Computed values

Q: What does rSCAN give for a neutral Ga-on-As antisite (site 2 of 3) in Ga8PAs7 (space group Fmm2) (32-atom cell, from the pure elements) (remark: doubtful: it includes the strain energy of another functional's geometry)?
A: The ΔE_f is 2.14 eV.

Task: estimate the PET-MAD-S 1.6 (machine-learned potential) result for a neutral Zn vacancy (site 2 of 2) in Hg3Zn2Se5 (space group Cm) (30-atom cell, from the pure elements).
Answer: ΔE_f 2.94 eV

Q: What does r²SCAN give for neutral Vac_In (next to 2 Hf, 4 In and 6 Ti) in In6Ti5Hf (space group #71) (36-atom supercell, elemental reference states)?
A: The ΔE_f is 2.40 eV.

Q: What does SevenNet-l3i5 (machine-learned potential) give for neutral Vac_Hf (site 1 of 2) in Hf4CaS8 (space group #166) (26-atom supercell, elemental reference states)?
A: The ΔE_f is 4.49 eV.

Task: estimate the r²SCAN result for neutral Vac_S (site 1 of 2) in Y8C3NS4 (space group #166) (32-atom supercell, elemental reference states).
Answer: ΔE_f 5.18 eV

Q: What does PET-OMAD-S (machine-learned potential) give for neutral N_i in Hf5YN6 (space group #12) (36-atom supercell, elemental reference states)?
A: The ΔE_f is 3.07 eV.

Q: What does rev-vdW-DF2 give for neutral Vac_Se (site 3 of 3) in Mo4S5Se3 (space group #156) (36-atom supercell, elemental reference states)?
A: The ΔE_f is 2.64 eV.

Q: What does optB88-vdW give for a neutral Zr vacancy (next to 3 Se and 3 Te) in HfZr2Se3Te3 (space group P3m1) (36-atom cell, from the pure elements) (remark: doubtful: it includes the strain energy of another functional's geometry)?
A: The ΔE_f is 4.88 eV.

Task: estimate the r2SCAN-L result for a neutral In-on-Pd antisite in PdNiCuIn2 (space group P3m1) (30-atom cell, from the pure elements) (remark: doubtful: it includes the strain energy of another functional's geometry).
Answer: ΔE_f 0.59 eV

Task: estimate the SOGGA11 result for neutral Vac_O (next to 1 Nb and 2 Ni) in NbNiO4 (space group #109) (36-atom supercell, elemental reference states) (remark: doubtful: it includes the strain energy of another functional's geometry).
Answer: ΔE_f 0.66 eV

Task: estimate the r2SCAN+SOC result for neutral La_Sr in Ti2LaSrO6 (space group #31) (40-atom supercell, elemental reference states) (remark: doubtful: it includes the strain energy of another functional's geometry).
Answer: ΔE_f -0.16 eV

Task: estimate the HSE06 result for a neutral Pt vacancy in Pt3Cu5 (space group R-3m) (32-atom cell, Cu-rich) (remark: doubtful: it includes the strain energy of another functional's geometry).
Answer: ΔE_f 1.50 eV

Q: What does PBEsol give for a neutral F interstitial in ScInN2 (space group P-4m2) (32-atom cell, from the pure elements)?
A: The ΔE_f is -0.97 eV.

Task: estimate the TM result for neutral Ni_Ir in Al4NiIrRu4 (space group #99) (40-atom supercell, elemental reference states) (remark: doubtful: it includes the strain energy of another functional's geometry).
Answer: ΔE_f 0.15 eV

Q: What does PBEsol give for a neutral Ba vacancy (6-fold site) in Ba4MgAg2 (space group P63/mmc) (42-atom cell, from the pure elements)?
A: The ΔE_f is 0.59 eV.

Task: estimate the PET-MAD-S 1.6 (machine-learned potential) result for neutral Vac_Ge (site 1 of 7) in Sn3Si5CGe7 (space group #8) (48-atom supercell, elemental reference states).
Answer: ΔE_f 1.41 eV

Task: estimate the r2SCAN+rVV10 result for neutral Te_i in MnTe2 (manganese ditelluride) (space group #63) (Mn-rich case, periodic cell with 24 atoms) (remark: doubtful: it includes the strain energy of another functional's geometry).
Answer: ΔE_f 3.25 eV

Q: What does PBEsol give for a neutral S-on-Mo antisite (site 3 of 3) in a sheet of Ta2Mo3S10 (30-atom cell, from the pure elements) (remark: doubtful: it relaxed to a cell whose proportions differ from the given one's by over 8%)?
A: The ΔE_f is 5.12 eV.

Q: What does MACE-MPA-0 (machine-learned potential) give for a neutral O vacancy (next to 3 Ga and 1 In) in CuInGa4O8 (space group F-43m) (28-atom cell, from the pure elements)?
A: The ΔE_f is 4.24 eV.

Q: What does MS2 give for a neutral Ta vacancy in K3ScTa2O9 (space group P-3m1) (30-atom cell, from the pure elements) (remark: doubtful: it includes the strain energy of another functional's geometry)?
A: The ΔE_f is 17.61 eV.

Task: estimate the r²SCAN result for neutral Vac_Pt in Pd5PtZr2 (space group #55) (32-atom supercell, elemental reference states).
Answer: ΔE_f 2.80 eV

Task: estimate the r2SCAN+D3(BJ)+SOC result for neutral C_i in Al3GaW3Ge2 (space group #5) (27-atom supercell, elemental reference states) (remark: doubtful: it includes the strain energy of another functional's geometry).
Answer: ΔE_f 2.17 eV

Q: What does PBEsol give for neutral Vac_Sr in CuScSrTe3 (space group #11) (24-atom supercell, elemental reference states)?
A: The ΔE_f is 3.95 eV.

Q: What does PBEsol give for neutral Vac_S in UPS (space group #129) (24-atom supercell, elemental reference states)?
A: The ΔE_f is 4.43 eV.

Task: estimate the MACE-MPA-0 (machine-learned potential) result for neutral Vac_Hg (site 3 of 3) in Hg3Cd3S4Te2 (space group #156) (48-atom supercell, elemental reference states).
Answer: ΔE_f 0.64 eV

Q: What does SevenNet-0 (machine-learned potential) give for neutral Vac_N in PdTi2N (space group #166) (28-atom supercell, elemental reference states)?
A: The ΔE_f is 4.18 eV.

Task: estimate the PET-MAD-S 1.6 (machine-learned potential) result for neutral Nb_Zn in ZnNb4C2P (space group #187) (32-atom supercell, elemental reference states).
Answer: ΔE_f 1.12 eV

Q: What does LDA give for neutral Vac_S (4-fold site) in CuSbS2 (copper antimony disulphide) (space group #2) (32-atom supercell, elemental reference states) (remark: doubtful: it includes the strain energy of another functional's geometry)?
A: The ΔE_f is 1.40 eV.

Q: What does HSE06 give for neutral Vac_O (6-fold site) in BiAlSr2O6 (space group #87) (30-atom supercell, elemental reference states) (remark: doubtful: it includes the strain energy of another functional's geometry)?
A: The ΔE_f is 2.51 eV.

Task: estimate the PBEsol result for neutral Vac_Cr in Cr2CaB6 (space group #71) (27-atom supercell, elemental reference states).
Answer: ΔE_f 3.36 eV

Task: estimate the PBEsol result for a neutral Se vacancy (site 1 of 3) in Cd5ZnS3Se3 (space group R3) (24-atom cell, from the pure elements).
Answer: ΔE_f 2.54 eV

Task: estimate the HSE06 result for neutral Li_i in SnPb2MgTe4 (space group #10) (32-atom supercell, elemental reference states) (remark: doubtful: it includes the strain energy of another functional's geometry).
Answer: ΔE_f -0.21 eV